alumina (space group P-31c)
functional: DFT (r2SCAN)
3p orbital population per Al atom (occupied states): 0.7
centroid of the occupied Al 3p PDOS (E_VBM = 0): -3.64 eV
2p orbital population per O atom (occupied states): 5.2
centroid of the occupied O 2p PDOS (E_VBM = 0): -2.48 eV